Computed values

| compound | symmetry | system | theory | remark | result |
|---|---|---|---|---|---|
| pyroxene-type BiGaO<sub>3</sub> | - | (001) surface, film thickness 19.8 Å | EV93 | - | EA 1.9 eV |
| NiPt3TiSi3 | Cmm2 | - | PET-OMat-S (machine-learned potential) | - | maximum zone-centre phonon frequency ω<sub>max</sub> of the modelled cell 330.0 cm⁻¹ |
| In6 Pt7 Rh1 Sc2 | #6 | - | PET-OMat-S (machine-learned potential) | - | mean atomic volume 18 Å³ per atom |
| Nb2 Pd5 Ru1 | #55 | neutral oxygen interstitial, 32-atom simulation cell | OFR2 | - | average DOS within approximately ±0.4 eV of the Fermi level 0.500 states/eV per atom |
| Al1 O4 W1 | #12 | rhenium dopant on an aluminum site, 1 of 8 replaced | HSE06 | - | largest local magnetic moment (spin contribution) 2.496 μB |
| Au6 Ba2 Sr1 | #162 | neutral missing barium atom, 27-site supercell, all Δμ = 0 relative to the elemental phases | LDA | doubtful: it includes the strain energy of another functional's geometry | defect formation energy 5.1 eV |
| As2 Ca2 Sr1 | #164 | bismuth dopant on a calcium site, 1 of 12 replaced | HSE06 | doubtful | calculated widest band gap in the vicinity of the Fermi level 0.654 eV; cell spin magnetic moment 0.500 μB; largest local magnetic moment (spin contribution) 0.096 μB |
| Fe1 Ga4 Rh5 | #123 | - | PET-OMat-S (machine-learned potential) | - | bulk modulus K 177 GPa |
| Sb4In2Se7SCl2 | P1 | - | PBEsol | - | volumetric mass density 5.862 g cm⁻³; mean nearest-neighbor separation 2.749 Å; a-axis length 6.619 Å; b 7.941 Å; unit cell dimension c 8.437 Å; average nearest-neighbor distance around Se (CN = 3) 2.743 Å |
| Mo1 Se4 Ta1 | - | free-standing 2D crystal | r2SCAN+SOC | - | work function Φ 5.6 eV |
| Ir5 Mo1 Ti4 | #123 | (101) surface, film thickness 8.5 Å | HISS | - | average DOS within approximately ±0.2 eV of the Fermi level 0.399 states/eV per atom |
| CdZn3Sn2O8 | R-3m | neutral Sn vacancy, 28-atom cell | vdW-DF-C09 | - | cell spin magnetic moment 4 μB; largest local magnetic moment (spin contribution) 0.745 μB |
| Al1 As1 Se3 | #12 | neutral missing selenium atom (next to 2 Al and 1 As), 30-site supercell, all Δμ = 0 relative to the elemental phases | N12 | doubtful: it includes the strain energy of another functional's geometry | defect formation energy 1.8 eV |
| Ga | - | (010) thin film, about 12 Å thick, with aluminum in place of the outermost gallium | PBEsol+D4 | - | calculated electronic band gap 0.0 eV |
| Ag1 Cu1 Ge1 Hg1 S4 | #82 | - | HSE06 | - | calculated widest band gap in the vicinity of the Fermi level 1.124 eV; calculated E<sub>gap</sub> (HOMO-LUMO) 1.124 eV |
| Ag2 Au1 In1 | #123 | neutral missing gold atom, 32-site supercell, all Δμ = 0 relative to the elemental phases | r2SCAN | - | defect formation energy 0.6 eV |
| Al3 Fe4 | - | (001) thin film, ~10 Å slab cut parallel to the {100} planes of the cubic parent structure | HISS | - | average DOS within approximately ±0.2 eV of the Fermi level 0.259 states/eV per atom; spin polarization around the Fermi energy -27.13 %; largest local magnetic moment (spin contribution) 2.915 μB |
| Sc5AsSe5 | C2/m | (100) surface, 11.4 Å film | r2SCAN | - | surface energy per unit area 1.3 J m-2 |
| Ag3Sc2AlO6 | C2/m | - | LDA | - | E<sub>mix</sub> (ref. AgAlO<sub>2</sub> and AgScO<sub>2</sub>, both R-3m) 25.55 meV atom⁻¹ |
| Au1 Cu1 O2 | #194 | (10-10) surface, film thickness 7.7 Å | r2SCAN | - | average DOS within approximately ±0.2 eV of the Fermi level 0.419 states/eV per atom; largest local magnetic moment (spin contribution) 0.000 μB |
| Ag5 Se1 | #189 | neutral missing silver atom (next to 10 Ag and 2 Se), 36-atom simulation cell | HSE06 | - | average DOS within approximately ±0.4 eV of the Fermi level 0.182 states/eV per atom |
| Sc6PtSe2 | P-62m | neutral Pt-on-Sc antisite (4-fold site), 27-atom cell | r2SCAN | - | average outward displacement of the defect's nearest neighbors 0.124 Å; largest displacement magnitude among host-lattice atoms 0.616 Å |
| CaMnFeSi2 | I-4m2 | Pt substituting for Fe, 1 in 5 | HSE06 | - | average DOS within approximately ±0.4 eV of the Fermi level 0.375 states/eV per atom; spin polarization around the Fermi energy 5.63 %; cell spin magnetic moment 26.35 μB; largest local magnetic moment (spin contribution) 3.612 μB |
| In1 Mg3 Pd1 | - | (001) thin film, around 9 Å in thickness, indices relative to the ordered structure's axes, outermost In exchanged for Al | TM | doubtful | average DOS within approximately ±0.2 eV of the Fermi level 0.551 states/eV per atom |